Crystal & Space group & System & Method & Remark & Specific surface energy [J/m²] \\
\hline
V3GaSi5 & P3121 & (0001) surface & DFT (r2SCAN) & - & 2.15 \\
NiGa$_{4}$N$_{5}$ & P$\bar{4}$m2, #115 & (001) facet & DFT (r2SCAN) & - & 1.62 \\
Ti2O3F2 & Cmmm & (001) surface & r2SCAN+U+rVV10 & may be polar & 2.02 \\
LuSc$_{2}$WRu$_{4}$ & I4/mmm, #139 & (312) facet & DFT (r2SCAN) & - & 2.33 \\
RbAgF$_{4}$ & I4/mcm, #140 & (110) facet & r2SCAN+rVV10 & perhaps lowered by a distortion & 0.33 \\
NdAgCl$_{4}$ & I4$_{1}$/a, #88 & (112) facet & r2SCAN+rVV10 & perhaps lowered by a distortion & 0.37 \\
MnNiSn & Cmcm, #63 & (001) facet & DFT (r2SCAN) & - & 1.12 \\
Ba$_{2}$CaH$_{6}$ & Cmce, #64 & (100) facet & r2SCAN+rVV10 & - & 0.33 \\
AlNb$_{4}$N$_{5}$ & P6$_{3}$/mmc, #194 & (10$\bar{1}$0) facet & DFT (r2SCAN) & - & 2.59 \\
ordered NaBa$_{1.5}$Ca$_{2.5}$B$_{3}$N$_{6}$ & P2/m, #10 & (120) facet & DFT (r2SCAN) & may be polar & 1.11 \\
La$_{8}$LuSc$_{7}$SbAsSe$_{12}$S$_{8}$Br$_{2}$ & P1, #1 & (20$\bar{1}$) facet & DFT (r2SCAN) & may be polar & 0.68 \\
CsTh$_{2}$Te$_{3}$ & P6$_{3}$/mmc, #194 & (0001) facet & DFT (r2SCAN) & - & 0.33 \\
Pr$_{3}$Os$_{4}$Ge$_{13}$ & Pm$\bar{3}$n, #223 & (110) facet & DFT (r2SCAN) & - & 1.19 \\
Ni$_{5}$Cu$_{2}$Zn$_{6}$ & I$\bar{4}$3m, #217 & (111) facet, NM calculation & DFT (r2SCAN) & - & 1.69 \\
BaBe3O4 & P-62c & (10-10) surface & DFT (r2SCAN) & - & 1.19 \\
WCoSi & Ama2, #40 & (100) facet, NM calculation & DFT (r2SCAN) & - & 3.07 \\
ThTiN$_{2}$ & Pmmn, #59 & (101) facet & DFT (r2SCAN) & - & 1.68 \\
TiTa$_{3}$O$_{6}$ & R$\bar{3}$, #148 & (11$\bar{2}$0) facet & DFT (r2SCAN) & - & 1.28 \\
VMo & Pm$\bar{3}$m, #221 & (110) facet & DFT (r2SCAN) & - & 2.90 \\
Lu$_{2}$Si$_{3}$O$_{3}$N$_{4}$ & P$\bar{4}$2$_{1}$m, #113 & (101) facet & DFT (r2SCAN) & - & 1.68 \\
C$_{3}$S$_{2}$ (carbon subsulfide) & Cmce, #64 & (100) facet & r2SCAN+rVV10 & - & 0.11 \\
Mg$_{2}$CdP$_{2}$ & I$\bar{4}$2d, #122 & (111) facet & DFT (r2SCAN) & - & 0.66 \\
Cs$_{2}$NaYBr$_{6}$ & P2$_{1}$/c, #14 & (010) facet & DFT (r2SCAN) & - & 0.19 \\
LaNi$_{2}$Rh$_{3}$ & P6/mmm, #191 & (11$\bar{2}$1) facet, NM calculation & DFT (r2SCAN) & - & 1.93 \\